Calculated properties

We ran r2SCAN on SrLaZnRuO₆ (space group Pc, No. 7) and found that its largest spin moment within a sphere is 1.55 μB and its best other order less best altermagnet is -2.4 meV per magnetic atom. We ran r2SCAN on Zr₃Fe₄Ge₂ (space group P6̄2m, No. 189) and found that its largest spin moment within a sphere is 2.73 μB. We ran r2SCAN+U on Al₂CrO₅ (space group Cmcm, No. 63) and found that its largest spin moment within a sphere is 1.63 μB. When Hf₅Fe₄Ir (space group P4/mmm, No. 123) is calculated with r2SCAN, the largest spin moment within a sphere is 1.23 μB. We ran r2SCAN on Y₄CoPt (space group C2/c, No. 15) and found that its largest spin moment within a sphere is 1.15 μB. When MoCrCo (space group Imma, No. 74) is calculated with r2SCAN, the largest spin moment within a sphere is 1.35 μB, the mean spin splitting in the top 1 eV of filled states is 0.114 eV, the mean spin splitting in the bottom 1 eV of empty states is 0.17 eV, the largest spin polarisation of a current is 12 % and the best other order less best altermagnet is 13 meV per magnetic atom. We ran r2SCAN on MnFe2Ge2 (space group Pmma) and found that its largest spin moment within a sphere is 3.51 μB and its best other order less best altermagnet is -119 meV per magnetic atom. When Y₅Mn₂Te₂ (space group Cmcm, No. 63) is calculated with r2SCAN+rVV10, the largest spin moment within a sphere is 3.53 μB. We ran r2SCAN+U on CaCu2F6 (space group I4/mmm) and found that its largest spin moment within a sphere is 0.77 μB. When CaPuO₂Br (space group P2₁/m, No. 11) is calculated with r2SCAN+U, the largest spin moment within a sphere is 4.19 μB and the best other order less best altermagnet is -7.5 meV per magnetic atom. When CuSn(PO₄)₂ (space group P2₁/m, No. 11) is calculated with r2SCAN+U, the largest spin moment within a sphere is 0.75 μB. When Rb₃Ca₂UTe₆ (space group C2/m, No. 12) is calculated with r2SCAN+rVV10, the largest spin moment within a sphere is 1.70 μB. We ran r2SCAN on Gd₅O₄(TeO₃)₂Br₃ (space group C2/m, No. 12) and found that its largest spin moment within a sphere is 6.88 μB. When ZrWCr (space group Imma, No. 74) is calculated with r2SCAN, the largest spin moment within a sphere is 1.84 μB and the best other order less best altermagnet is -17 meV per magnetic atom. We ran r2SCAN on Hf₂VB₂ (space group P4/mbm, No. 127) and found that its largest spin moment within a sphere is 1.88 μB and its best other order less best altermagnet is -83 meV per magnetic atom. We ran r2SCAN+rVV10 on NpGeBr₆ (space group C2/m, No. 12) and found that its largest spin moment within a sphere is 2.99 μB. We ran r2SCAN on CeRh₂B₂C (space group I4/mmm, No. 139) and found that its largest spin moment within a sphere is 0.55 μB. We ran r2SCAN+U on Li₄MnSbO₆ (space group C2, No. 5) and found that its largest spin moment within a sphere is 3.34 μB. We ran r2SCAN+U+rVV10 on ScInVCl6 (space group P-31c) and found that its largest spin moment within a sphere is 2.48 μB. We ran r2SCAN+U+rVV10 on Cs₃PbMn₂Cl₉ (space group P3̄m1, No. 164) and found that its largest spin moment within a sphere is 4.46 μB. When BiMnO(AsO₄) (space group P1̄, No. 2) is calculated with r2SCAN+U, the largest spin moment within a sphere is 4.22 μB. We ran r2SCAN+rVV10 on NaRuBr₆ (space group P4₂/m, No. 84) and found that its largest spin moment within a sphere is 1.82 μB and its best other order less best altermagnet is -29 meV per magnetic atom. We ran r2SCAN on YZrIn₂ (space group Pmmm, No. 47) and found that its largest spin moment within a sphere is 0.31 μB. When Tl2MnPdBr6 (space group C2/m) is calculated with r2SCAN+U+rVV10, the largest spin moment within a sphere is 4.47 μB.